First-principles data

Calculations on NiRuSb4 (No. 10) with r²SCAN yield a calculated band gap of 0.00 eV. Calculations on La2NiPt3P4 (No. 115) with HSE yield a calculated band gap of 0.00 eV. Calculations on La8AsP3Te4 (R-3m) with r²SCAN+rVV10 yield a calculated band gap of 0.00 eV. With r²SCAN+rVV10, we obtain for CrNbSe4S (P21/m) a calculated band gap of 0.00 eV. With HSE, we obtain for inverse spinel Mg2SnO4 (Imma) a calculated band gap of 4.48 eV. Calculations on KCu2TaSe4 (No. 40) with HSE yield a calculated band gap of 2.49 eV. With HSE, we obtain for Cs2Pt(CO3)2 (No. 12) a calculated band gap of 3.18 eV. With r²SCAN, we obtain for FePd4Zn3 (No. 123) a calculated band gap of 0.00 eV. With r²SCAN, we obtain for Sc4N2S3 (C2/m) a calculated band gap of 1.73 eV. With HSE, we obtain for Cs2CaMgSb2 (P-4m2) a calculated band gap of 1.81 eV. Calculations on KLiCdO2 (No. 12) with HSE yield a calculated band gap of 2.80 eV. Calculations on HfTi2Co4As4 (Pm) with HSE yield a calculated band gap of 0.00 eV. Calculations on CaYAuZn (F-43m) with r²SCAN yield a calculated band gap of 0.00 eV. Calculations on Na4In3NpS8 (No. 166) with HSE yield a calculated band gap of 1.09 eV. With HSE, we obtain for Sr3(SeO3)2I2 (No. 5) a calculated band gap of 5.18 eV. With HSE, we obtain for C14H12F2N4S2 (P-1) a calculated band gap of 3.81 eV. With HSE, we obtain for indium telluride chloride (InTeCl) (No. 14) a calculated band gap of 2.53 eV. With HSE, we obtain for Cs2NbF6 (No. 63) a calculated band gap of 2.39 eV. With HSE, we obtain for Rb2NaLuCl6 (No. 225) a calculated band gap of 6.57 eV. Calculations on B5H11 (P21/c) with HSE yield a calculated band gap of 5.78 eV. With HSE, we obtain for AgCuZnSnTe4 (No. 82) a calculated band gap of 0.44 eV. Calculations on Ba2NpCmO6 (No. 12) with r²SCAN+U yield a calculated band gap of 1.56 eV. Calculations on Rb2MgThSe4 (No. 10) with HSE yield a calculated band gap of 2.63 eV. With r²SCAN, we obtain for Sc2IrPtAl4 (No. 38) a calculated band gap of 0.00 eV.